* Cd3S4Zn [No. 115]: DFT-r2SCAN ρ_calc 4.627 g/cm^3, mean NN distance 2.473 Å, a-axis length 4.049 Å, lattice parameter c 11.62 Å, mean S-site bond distance (CN = 4) 2.494 Å
* tetragonal O3PbTi, uniaxial [100] strain of -1%: DFT-r2SCAN ρ_calc 7.573 g/cm^3, mean NN distance 1.979 Å, maximum distance from O to its first-shell neighbors 1.980 Å, strain averaged over the two transverse directions 0.680 % [observed: unstrained O3PbTi (macedonite, tetragonal perovskite, P4mm): density = 7.82 g/cm³]